First-principles data

## cassiterite (SnO2), Ga-for-Sn substitution neighboring a Zn-for-Sn substitution, charge -2, spin 1/2, about Cs symmetry, nucleus: Sn with 6 O at 2.06 to 2.07 Å, 4.82 Å from the atom with the most spin, mean of 2 alike
PBEsol on HSE06 geometries results
remark: the isotropic part lacks core polarization
isotropic ¹¹⁹Sn hyperfine coupling constant A_iso: 17.9 MHz
axial component b of the tin-119 hyperfine tensor (A∥ = A_iso + 2b): -0.41 MHz